PBE predicts that monoclinic La₃Re₂O₁₀ (C2/m) (under biaxial strain of -2.25% in the (001) plane, other dimensions fixed) (remark: doubtful: the average over energy may be far from the value at the Fermi level itself, and can even change the other way) has a density of electronic states g(E) within roughly 0.4 eV on either side of the Fermi level of 0.190 states/eV per atom.
PBE predicts that rhombohedral RuCo₄Si₁₀ (R3̄m) (+3% strain along [0001], no Poisson relaxation) has a density of electronic states g(E) within roughly 0.4 eV on either side of the Fermi level of 0.378 states/eV per atom, a total energy per atom referenced to zero strain of 9.276 meV per atom and a uniaxial tensile stress (negative in compression) of 7.470 GPa.
PBEsol gives cubic Zr₄Co₇Ge₆ (Im3̄m) (under biaxial strain of +1.6% in the (001) plane, other dimensions fixed) a density of electronic states g(E) within roughly 0.4 eV on either side of the Fermi level of 0.522 states/eV per atom, a total energy per atom referenced to zero strain of 9.194 meV per atom and a half-trace of the in-plane stress tensor (compression negative) of 6.404 GPa.
BLYP gives hexagonal Cu₁₂AlZnBi₂ (P6̄m2) a density of electronic states g(E) within roughly 0.4 eV on either side of the Fermi level of 0.302 states/eV per atom.
PBEsol gives PdNi5 (R32) (spins ferromagnetic) (remark: doubtful: the average over energy may be far from the value at the Fermi level itself, and can even change the other way) a density of electronic states g(E) within roughly 0.4 eV on either side of the Fermi level of 1.655 states/eV per atom.
r2SCAN predicts that orthorhombic TiMo₃S₄Se₄ (Pmm2) ((010) plane strained biaxially by +3%) (remark: doubtful: the average over energy may be far from the value at the Fermi level itself, and can even change the other way) has a density of electronic states g(E) within roughly 0.4 eV on either side of the Fermi level of 0.304 states/eV per atom.
PBE predicts that orthorhombic TiHf₂NbSi₈ (Pmm2) (in the TiTa₂NbSi₈ lattice) has a density of electronic states g(E) within roughly 0.4 eV on either side of the Fermi level of 0.331 states/eV per atom.
PBE+D3(BJ) gives monoclinic WTi₃S₃Se₅ (Pm) a density of electronic states g(E) within roughly 0.4 eV on either side of the Fermi level of 0.517 states/eV per atom.